First-principles data

## Eu$_{2}$SnCl$_{6}$ [Immm]
r2SCAN+rVV10, calibrated results
¹¹⁹Sn Mössbauer isomer shift: 4.38 mm/s